First-principles data

Calculations on V$_2$WC$_3$ [Cm] with optB88-vdW yield a density of states within about 0.2 eV of the Fermi level of 0.842 states/eV per atom.
With AM05, we obtain for HfZr2Ru3 [P4/mmm] a density of states within about 0.2 eV of the Fermi level of 0.286 states/eV per atom.
Calculations on WNbGe$_2$Si$_2$ [P4mm] with r2SCAN meta-GGA yield a density of states within about 0.2 eV of the Fermi level of 0.240 states/eV per atom, a Drude plasma energy (mean over directions) of 3.744 eV, a Drude plasma energy (in the basal plane) of 4.338 eV, a Drude plasma energy (along c) of 2.100 eV, a resistivity times mean free path, ρλ (mean over directions) of 22.61 10⁻¹⁶ Ω m² and a resistivity times mean free path, ρλ (in the basal plane) of 16.93 10⁻¹⁶ Ω m².
With vdW-DF-cx, we obtain for InPt$_2$Mg [P4/mmm] (on the lattice of MgNi2In) a density of states within about 0.2 eV of the Fermi level of 0.364 states/eV per atom and a mean Fermi velocity of 8.147 10⁵ m/s.
Calculations on CoIrSc$_2$ [Fm-3m] with v2-sregTM yield a density of states within about 0.2 eV of the Fermi level of 0.359 states/eV per atom, a mean Fermi velocity of 5.396 10⁵ m/s, a spin polarisation near the Fermi level of 18.24 % and a largest spin moment on one atom of 1.032 μB.
With r2SCAN meta-GGA, we obtain for AlZnCuTi [Pmmm] (on the lattice of TiAuZnAl) a density of states within about 0.2 eV of the Fermi level of 0.700 states/eV per atom and a mean Fermi velocity of 3.721 10⁵ m/s.
With DFT (PBEsol), we obtain for PtRuNi2Si2 [No. 99] a density of states within about 0.2 eV of the Fermi level of 0.704 states/eV per atom, a shear modulus (Hill average) of 66.17 GPa, a Young's modulus (Hill average) of 182.1 GPa, an elastic constant C11 of 274.8 GPa, an elastic constant C12 of 238.9 GPa and an elastic constant C13 of 196.6 GPa.
Calculations on InNi$_2$Fe$_2$ [R-3m] with HSE12s yield a density of states within about 0.2 eV of the Fermi level of 0.409 states/eV per atom, a spin polarisation near the Fermi level of -52.46 % and a largest spin moment on one atom of 3.472 μB.